First-principles data

ordered YSc0.5Ga0.5N2 (Pmmm, No. 47) / HSE06 / calculated minimum direct band gap: 1.544 eV
Sr3MoS6 (C2/m, No. 12) / LDA (remark: doubtful: it relaxed to a cell whose proportions differ from the given one's by over 8%) / V/N: 23 Å^3/atom
Sc3N (R-3c, No. 167), -1.5% biaxial strain in the (10-10) plane, other dimensions held / r2SCAN / calculated band-gap energy: 0.0 eV
MgGeSbAs (C2, No. 5), C2 order with 67% unlike pairs / PBEsol / V/N: 28 Å^3/atom
SnHg3Se4 (I-42m, No. 121), +1% uniaxial strain along [100] / MS-PBEl / calculated minimum direct band gap: 1.129 eV
Cs2ReF6 (P-3m1, No. 164) / r2SCAN / magnetic moment: 0.3 Bohr magnetons per atom
AuPb (P2_1/m, No. 11) / rMS-RPBEl / V/N: 24 Å^3/atom
PdCo2Pt5Ni2 (P2/m, No. 10), -1% uniaxial strain along [100] / PBEsol / magnetic moment: 0.7 Bohr magnetons per atom
θ-Al2Cu (I4/mcm, No. 140), +2.4% biaxial strain in the (100) plane, other dimensions held / r2SCAN / mean distance to the closest neighbouring atom: 2.545 Å / shortest Cu nearest-neighbour distance: 2.464 Å / distance from Cu to its farthest first-shell neighbor: 2.592 Å
TaS (I4_1md, No. 109) / PBEsol / Debye characteristic temperature from elastic data: 400.6 K
hexagonal Laves phase YOs2, +1.2% biaxial strain in the (0001) plane / PET-OMAD-S (machine-learned potential) / E(ε) − E(0): 3.691 meV per atom / avg. in-plane stress (+ = tension): 2.838 GPa
FeTi2Si2 (P4/mbm, No. 127), +0.5% biaxial strain in the (100) plane / r2SCAN / magnetic moment: 0.4 Bohr magnetons per atom